Compound  Symmetry  System  observed  Theory  Result
MgBeSn2P4  I-4  -  -  r2SCAN+rVV10  E_form -0.33 eV atom⁻¹
monoclinic InGa3N4  Cm  vanadium-on-Ga substitution  -  r2SCAN, against HSE06's band edges  donor energy level below the bottom of the conduction band 0.22 eV; depth of the deepest CTL from the closest band edge 0.90 eV
Hf6RuMo11O48  Cm  -  -  r2SCAN+rVV10  computed VBM–CBM gap 1.21 eV
HfW2O8  P213  -  -  r2SCAN+rVV10  E_form -2.67 eV atom⁻¹
monoclinic Pb3(BO3)2  C2/m  -  -  r2SCAN+rVV10  total magnetic moment per atom 0.00 μ_B/atom
ε-iron monosilicide  -  -  formation enthalpy = -18.38 kcal/mol (298 K)  r²SCAN  E_form -0.28 eV atom⁻¹
orthorhombic CaPtZn2 (1 1 2)  Cmcm  -  -  r²SCAN  surface energy 0.92 J m-2
monoclinic Ba16Mn7VO32  C2/m  -  -  r2SCAN+U  total magnetic moment per atom 0.00 μ_B/atom
orthorhombic La2ZnO4 (2 1 0)  Pnma  -  -  G0W0 from r2SCAN, with the vacuum from r2SCAN  quasiparticle ionisation energy (IE) from G_0W_0 6.47 eV; EA (G0W0) 1.68 eV
Ni15Si24Bi  P3m1  (10-10) surface, no spin  -  r²SCAN  surface energy 1.17 J m-2
hexagonal iridium monoboride (IrB)  P-6m2  (11-21) surface  -  r²SCAN  surface energy 1.92 J m-2
monoclinic TlBiP2S6 (1 0 2)  P21  -  -  r2SCAN+rVV10  surface energy 0.31 J m-2
tetragonal niobium monoarsenide (NbAs)  I41md  -  -  r²SCAN  elongation of the equilibrium morphology 1; flatness of the equilibrium crystal shape 1.022; area fraction of the dominant facet family in the Wulff shape 28 %; weighted surface energy γ̄ (Wulff shape) 2.00 J m-2; formation energy of a 5 nm nanoparticle -0.521 eV atom⁻¹; sphericity Ψ of the equilibrium particle shape 0.97
rhombohedral Rb4MgCl6 (01-11)  R-3c  -  -  r2SCAN+rVV10  surface energy 0.34 J m-2
tetragonal LaMgPdSi2  P4/nmm  -  -  r2SCAN+rVV10  weighted surface energy γ̄ (Wulff shape) 1.36 J m-2; area fraction of the dominant facet family in the Wulff shape 34 %; flatness of the equilibrium crystal shape 1; elongation of the equilibrium morphology 1.05; sphericity Ψ of the equilibrium particle shape 0.96; formation energy of a 5 nm nanoparticle -0.549 eV atom⁻¹
orthorhombic Ca3CdO4  Cmmm  -  -  HSE06+D3  computed VBM–CBM gap 4.41 eV